Computed values

tetragonal titanium tantalum niobium nitride Ti2TaNbN4 (No. 139) by optB88-vdW => density of states within about 0.4 eV of the Fermi level 0.454 states/eV per atom